First-principles data

formula; space group; method; net magnetization [Bohr magnetons per atom]
CdCs2O7Zn5; Pmn2_1; r²SCAN+rVV10; 0.0
Bi6Na5Te12; P-3m1; r²SCAN+rVV10; 0.0
FePd5; Cmmm; r2SCAN; 0.9
Cu3S2; Ia-3; r2SCAN; 0.0
GePa3; I-42m; r2SCAN; 0.0
Hf2KS4; P2_1/m; PBEsol; 0.0
Be8Ge15N32RuZn8; P-4; B3LYP; 0.0
Al6Cd5Cu6PtS18; Cm; r²SCANh; 0.0